Computed values

orthorhombic Pca2_1 HfO2 with La and Sc on 3.12% and 3.12% of the cation sites and compensating V_O on 1.56% of the O sites, 0 GPa, Hf30LaScO63 quasirandom supercell, single configuration; r2SCAN+rVV10 (remark: not checked against measurements); average high-frequency dielectric constant ε_∞: 4.72
gadolinium- and fluorine-doped tetragonal ZrO2 (space group P42/nmc) with Gd on 12.5% of the cation sites and F on 6.25% of the anion sites, 0 GPa, Zr28Gd4O60F4 quasirandom supercell, single configuration; DFT-PBEsol (remark: not checked against measurements; the tetragonal cell is distorted, and is tetragonal only on average); average high-frequency dielectric constant ε_∞: 5.29
polar o-Hf0.75Zr0.25O2 with 6.25% of the cations replaced by La and 1.56% of the O sites left vacant as compensation, 0 GPa, Hf23Zr7La2O63 quasirandom supercell, single configuration; DFT (LDA) (remark: not checked against measurements); average high-frequency dielectric constant ε_∞: 5.21
tetragonal (P42/nmc) ZrO2 co-doped with 6.25 at.% Ba and 6.25 at.% Mo (cation basis), 0 GPa, Zr28Ba2Mo2O64 quasirandom supercell, single configuration; DFT-r2SCAN (remark: not checked against measurements; the tetragonal cell is distorted, and is tetragonal only on average); average high-frequency dielectric constant ε_∞: 5.09
tetragonal HfO2 in P42/nmc with Al at 6.25% of the cation sites, compensating O vacancies at 1.56% and non-compensating O vacancies at 3.12% of the O sites, 0 GPa, Hf30Al2O61 quasirandom supercell, single configuration; r2SCAN+rVV10 (remark: not checked against measurements; the tetragonal cell is distorted, and is tetragonal only on average); average high-frequency dielectric constant ε_∞: 4.93
polar o-ZrO2 with 9.38% of the cations replaced by Ni and 4.69% of the O sites left vacant as compensation, 0 GPa, Zr29Ni3O61 quasirandom supercell, single configuration; r2SCAN+rVV10 (remark: not checked against measurements); average high-frequency dielectric constant ε_∞: 5.01
Yb-doped tetragonal (P42/nmc) Hf0.5Zr0.5O2 with Yb on 6.25% of cation sites and compensating vacancies on 1.56% of O sites, 0 GPa, Hf15Zr15Yb2O63 quasirandom supercell, single configuration; DFT-PBEsol (remark: not checked against measurements); average high-frequency dielectric constant ε_∞: 5.32
tetragonal Hf0.5Zr0.5O2:Ce (P42/nmc, Ce at 6.25% of cations), -1% biaxial strain relative to the polar phase's (001) plane, lowest-energy orientation for this phase, one Hf15Zr15Ce2O64 SQS cell; DFT-PBEsol (remark: not checked against measurements); average high-frequency dielectric constant ε_∞: 5.55
orthorhombic Pca2_1 Hf0.5Zr0.5O2 with La and Y on 3.12% and 3.12% of the cation sites and compensating V_O on 1.56% of the O sites, 0 GPa, Hf15Zr15LaYO63 quasirandom supercell, single configuration; r2SCAN+rVV10 (remark: not checked against measurements); average high-frequency dielectric constant ε_∞: 4.85
polar o-Hf0.75Zr0.25O2 with 12.5% of the cations replaced by Al and 3.12% of the O sites left vacant as compensation, 0 GPa, Hf21Zr7Al4O62 quasirandom supercell, single configuration; DFT (LDA) (remark: not checked against measurements); average high-frequency dielectric constant ε_∞: 4.98
La-doped tetragonal (P42/nmc) ZrO2 with La on 12.5% of cation sites and compensating vacancies on 3.12% of O sites, 0% biaxial strain relative to the polar phase's (001) plane, lowest-energy orientation for this phase, one Zr28La4O62 SQS cell; r2SCAN+rVV10 (remark: not checked against measurements; the tetragonal cell is distorted, and is tetragonal only on average); average high-frequency dielectric constant ε_∞: 4.99
monoclinic P21/c HfO2 co-doped with La (12.5%) and Ta (12.5%) on the cation sublattice, 0 GPa, Hf24La4Ta4O64 quasirandom supercell, single configuration; DFT-HSE06 (remark: not checked against measurements); average high-frequency dielectric constant ε_∞: 4.34
polar orthorhombic (Pca21) HfO2 with In on 6.25% of the cation sites and Ta on 6.25% of the cation sites, stress-free, one quasi-random Hf28In2Ta2O64 cell; r2SCAN+rVV10 (remark: not checked against measurements); average high-frequency dielectric constant ε_∞: 4.78
tetragonal (P42/nmc) HfO2 co-doped with 12.5 at.% Lu and 12.5 at.% Nb (cation basis), 0 GPa, Hf24Lu4Nb4O64 quasirandom supercell, single configuration; r2SCAN+rVV10 (remark: not checked against measurements); average high-frequency dielectric constant ε_∞: 4.85
HfO2 (polar orthorhombic, No. 29) doped with Al and V on 6.25% and 6.25% of the cation sites respectively, 0 GPa, Hf28Al2V2O64 quasirandom supercell, single configuration; DFT-PBEsol (remark: not checked against measurements); average high-frequency dielectric constant ε_∞: 5.30
tetragonal HfO2 in P42/nmc with Y at 6.25% of the cation sites, compensating O vacancies at 1.56% and non-compensating O vacancies at 1.56% of the O sites, 0 GPa, Hf30Y2O62 quasirandom supercell, single configuration; r2SCAN+rVV10 (remark: not checked against measurements; the tetragonal cell is distorted, and is tetragonal only on average; the atoms moved further after the cell was relaxed, which leaves some stress); average high-frequency dielectric constant ε_∞: 4.85
Hf0.5Zr0.5O2 (polar orthorhombic, No. 29) doped with In and Nb on 12.5% and 12.5% of the cation sites respectively, 0 GPa, Hf12Zr12In4Nb4O64 quasirandom supercell, single configuration; DFT-HSE06 (remark: not checked against measurements); average high-frequency dielectric constant ε_∞: 4.66
tetragonal (P42/nmc) Hf0.5Zr0.5O2 with Be on 9.38% of the cation sites and compensating vacancies on 4.69% of the O sites, stress-free, one quasi-random Zr15Hf14Be3O61 cell; DFT-PBEsol (remark: not checked against measurements; the tetragonal cell is distorted, and is tetragonal only on average); average high-frequency dielectric constant ε_∞: 5.09
Gd-doped tetragonal (P42/nmc) ZrO2 with Gd on 6.25% of cation sites and compensating vacancies on 1.56% of O sites, +2% biaxial strain relative to the polar phase's (001) plane, lowest-energy orientation for this phase, one Zr30Gd2O63 SQS cell; r2SCAN+rVV10 (remark: not checked against measurements; the tetragonal cell is distorted, and is tetragonal only on average); average high-frequency dielectric constant ε_∞: 4.86
Zn-doped tetragonal (P42/nmc) ZrO2 with Zn on 3.12% of cation sites and compensating vacancies on 1.56% of O sites, 0% biaxial strain relative to the polar phase's (001) plane, lowest-energy orientation for this phase, one Zr31ZnO63 SQS cell; DFT-r2SCAN (remark: not checked against measurements); average high-frequency dielectric constant ε_∞: 5.00
P21/c ZrO2 co-doped with 6.25% Gd and 3.12% Ti on the cation sublattice, charge-compensated by vacancies on 1.56% of O sites, 0 GPa, Zr29Gd2TiO63 quasirandom supercell, single configuration; DFT (LDA) (remark: not checked against measurements); average high-frequency dielectric constant ε_∞: 5.26
tetragonal (P42/nmc) HfO2 co-doped with 3.12 at.% La and 3.12 at.% Nb (cation basis), 0 GPa, Hf30LaNbO64 quasirandom supercell, single configuration; DFT-r2SCAN (remark: not checked against measurements; the tetragonal cell is distorted, and is tetragonal only on average); average high-frequency dielectric constant ε_∞: 4.72
Al,F-codoped polar orthorhombic Hf0.5Zr0.5O2 (Pca2₁) with Al on 12.5% of cation sites and F on 6.25% of anion sites, 0 GPa, Hf14Zr14Al4O60F4 quasirandom supercell, single configuration; r2SCAN+rVV10 (remark: not checked against measurements; a more distorted form of the stress-free polar phase is lower); average high-frequency dielectric constant ε_∞: 4.57
monoclinic (P21/c) HfO2 with La on 6.25% of cation sites and F on 3.12% of anion sites, 0 GPa, Hf30La2O62F2 quasirandom supercell, single configuration; DFT-r2SCAN (remark: not checked against measurements); average high-frequency dielectric constant ε_∞: 4.47